Q: What does r2SCAN with HSE06's shift give for amorphous Hf28.2Al5.5Zr2.9O49.5N14 (remark: a learned potential made the glass)?
A: The calculated Tauc-plot optical bandgap is 3.94 eV and the n at 633 nm is 2.214.

Q: What does r2SCAN with HSE06's shift give for amorphous germanium-arsenic-tellurium-sulfur (6 at.% Ge, 31 at.% As, 56 at.% Te and 7 at.% S) (remark: a learned potential made the glass; this method failed a lab check: Tauc gap, between like materials)?
A: The calculated Tauc-plot optical bandgap is 0.758 eV.

Q: What does r2SCAN with HSE06's shift give for amorphous Al-Ti-La-O (cation ratio Al:Ti:La = 59:32:9) (remark: a learned potential made the glass)?
A: The calculated Tauc-plot optical bandgap is 4.33 eV and the n at 633 nm is 1.954.

Task: estimate the r2SCAN with HSE06's shift result for amorphous Ti84Si10Ba6 oxide (remark: a learned potential made the glass).
Answer: calculated Tauc-plot optical bandgap 4.09 eV and n at 633 nm 2.253

Task: estimate the r2SCAN with HSE06's shift result for amorphous germanium-selenium (14 at.% Ge and 86 at.% Se) (remark: a learned potential made the glass; this method failed a lab check: Tauc gap, between like materials).
Answer: calculated Tauc-plot optical bandgap 1.61 eV

Task: estimate the r2SCAN with HSE06's shift result for amorphous Si-B-Al-Na-O (cation ratio Si:B:Al:Na = 59:21:15:5) (remark: a learned potential made the glass).
Answer: calculated Tauc-plot optical bandgap 7.26 eV and n at 633 nm 1.485

Task: estimate the r2SCAN with HSE06's shift result for amorphous Si38.6O30.1N31.3 (remark: a learned potential made the glass).
Answer: calculated Tauc-plot optical bandgap 4.71 eV and n at 633 nm 1.785

Task: estimate the r2SCAN with HSE06's shift result for amorphous silicon-arsenic-antimony-selenium (17 at.% Si, 39 at.% As, 11 at.% Sb and 33 at.% Se) (remark: a learned potential made the glass; this method failed a lab check: Tauc gap, between like materials).
Answer: calculated Tauc-plot optical bandgap 1.21 eV